formula, symmetry, case, theory, electron affinity (EA) [eV]
Sb2S3, P21/m, "sheet, 2 layers", r²SCAN+rVV10, 3.98
CaH2F4, Fddd, "(010) facet, 12.6 Å film", r²SCAN, 1.03